formula, case, method, remark, "energy of the initial state relative to the neutral dangling bond alone, H2 in the gas and an electron at the conduction edge of Si [eV]"
"O-back-bonded Si dangling bond (two Si neighbours plus one O) near SiO2 on Si(001), model 3", "0.7 Å into the Si from interface 2, total charge -1, reaction: Si-H + H in a bond of the channel → bare Si + H2", r²SCAN, one path at one site in one model; the bonds that change differ from those named; the same calculation in HSE06 missed its lab check, 0.03